SevenNet-0 (machine-learned potential) run on tetragonal CaLaSeS in P4mm finished: K_0 = 58 GPa
HSE06+D3(BJ) run on rhombohedral titanium diselenide (TiSe2) in R-3m finished: mean density of states in a window of roughly ±0.2 eV centred on E_F = 0.094 states/eV per atom
r2SCAN meta-GGA run on CeCo3B2 in P6/mmm, +2% biaxial strain in the (0001) plane finished: unit-cell parameter a = 5.121 Å, c-axis lattice parameter = 2.912 Å, ρ_calc = 8.502 g/cm³, mean nearest-neighbor separation = 2.214 Å, shortest B–X distance (X in the first shell) = 2.075 Å, maximum distance from B to its first-shell neighbors = 2.075 Å [observed: unstrained CeCo3B2 (P6/mmm): a = 5.058 Å (298 K)]
r2SCAN meta-GGA run on InTi3Bi5 in P6/mmm finished: theoretical band gap = 0.00 eV
r2SCAN meta-GGA run on CoNi in C2/m finished: minimum Ni–neighbor distance d_min = 2.440 Å
DFT-LDA run on rhombohedral RbBiSTe in R3m finished: K_0 = 39 GPa
r2SCAN+D3(BJ) run on orthorhombic ScNbF8 in Amm2 (remark: doubtful) finished: hole effective mass (harmonic mean over directions) = 3.921 m_0
DFT-LDA run on tetragonal Pb3CdSe4 in I4/mmm finished: optical reflectivity at a wavelength of 589 nm = 57.40 %, 589 nm refractive index = 5.240, 193 nm refractive index = 1.135, k (193 nm) = 1.604
HSE06 hybrid DFT run on tetragonal Cu4O3 in I4_1/amd (remark: doubtful: it includes the strain energy of another functional's geometry) finished: formation energy from the elements = -0.64 eV/atom
BEEF-vdW run on trigonal CdHgSeTe in P3m1 finished: formation energy from the elements = -0.28 eV/atom
r2SCAN meta-GGA run on monoclinic ordered Sn0.5Ge0.125Si0.375 in Cm finished: mean density of states in a window of roughly ±0.2 eV centred on E_F = 0.032 states/eV per atom
HSE06 hybrid DFT run on trigonal Ni2AuCuSn4 in P-3m1 finished: mean density of states in a window of roughly ±0.2 eV centred on E_F = 0.285 states/eV per atom
RS-DDH run on zinc-blende BeS in F-43m, -2% biaxial strain in the (001) plane finished: theoretical band gap = 4.13 eV [observed: unstrained BeS (F-43m): band gap = 5.5 eV]
r2SCAN meta-GGA run on B2 PdIn, biaxially strained by -1.5% in the (111) plane finished: mean density of states in a window of roughly ±0.2 eV centred on E_F = 0.308 states/eV per atom, Fermi-surface average of v_F = 11.24 10⁵ m/s, elastic strain energy = 5.155 meV/atom, average in-plane normal stress (+ tensile, − compressive) = -3.529 GPa
GGA-PBEsol run on changchengite (IrBiS), uniaxially strained by -2.4% along [001] finished: theoretical lowest direct band-gap energy E_dir = 1.004 eV
MS-B86bl run on monoclinic ScMnTiSi2 in C2/m (remark: doubtful: it includes the strain energy of another functional's geometry) finished: formation energy from the elements = -0.55 eV/atom
mTASK run on trigonal sulfur (S) in P3_221, uniaxially strained by +1% along [0001] finished: theoretical lowest direct band-gap energy E_dir = 3.437 eV
DFT-LDA run on monoclinic Cu2MnSiS3Se in Cm, P = 7.5 GPa finished: max. atomic spin moment m_s = 4.016 μ_B
MACE-MPA-0 (machine-learned potential) run on tetragonal NbPt6Sn in P4/mmm (remark: without LO-TO splitting) finished: ω_max(Γ) = 199 1/cm
PBEsol+DMFT run on Sc2Fe7 in C2/m finished: theoretical band gap = 0.00 eV
HSE06 hybrid DFT run on tetragonal RaFe2Bi2 in I4/mmm finished: theoretical band gap = 0.00 eV
r2SCAN meta-GGA run on rhombohedral Pt3Cu2 in R-3m, P = 20 GPa finished: volume strain ε_V = -7.014 %
vdW-DF-cx run on tetragonal W2Fe6SiGe3 in I4mm finished: mean density of states in a window of roughly ±0.4 eV centred on E_F = 0.677 states/eV per atom
PET-OMat-S (machine-learned potential) run on LuIrAl in P-62m finished: formation energy from the elements = -0.98 eV/atom